Calculated properties

r²SCAN gives an O atom (neighbours In at 2.06 Å (which has 5 O), In at 2.06 Å (5 O), In at 2.10 Å (5 O); 3.3 Å from the defect) at an O vacancy (charge 0; the missing O was bonded to 2 In and 1 Ga; nearest metals Ga at 1.6 Å, In at 1.7 Å, In at 2.5 Å, In at 3.5 Å and In at 3.5 Å) in a-InGaZnO$_4$ model prepared by cooling at 270 K/ps (remark: not checked against measurements; a learned potential made the glass; with the core hole its sign may differ) an initial-state O 1s core-level binding energy shift relative to the O average in the defect-free film of -0.34 eV and a ΔE$_B$(O 1s, initial state) with respect to the same site in the defect-free cell of 0.26 eV.